DFT results

Cu1 S1 (space group #131), ε_[110] = +1.5%, uniaxial / r2SCAN+D4 / computed VBM–CBM gap: 0.00 eV
WTiN2 (space group P-3m1) / r²SCAN / computed VBM–CBM gap: 0.00 eV
Ge3 N4 (space group #220), +1.5% (111) biaxial strain, out-of-plane dimension fixed / PBE0@PBE / computed VBM–CBM gap: 3.62 eV
BaSrZr2O6 (space group Amm2), +1.2% biaxial strain in the (001) plane / HSE06@PBE / computed VBM–CBM gap: 5.03 eV
Ba1 Ca1 O6 Zr2 (space group #123), under 5 GPa / HSE06@PBE / computed VBM–CBM gap: 5.15 eV
N8 Pb1 Si5 (space group #166), biaxial ε$_{∥}$ = +1.5%, (0001) plane / GGA-PBEsol / computed VBM–CBM gap: 0.91 eV
ordered SnS$_{0.5}$Se$_{1.5}$ (space group #156) / optB86b-vdW / computed VBM–CBM gap: 0.00 eV
Ba2 Ge1 S6 V1 (space group #164) / WC / computed VBM–CBM gap: 0.00 eV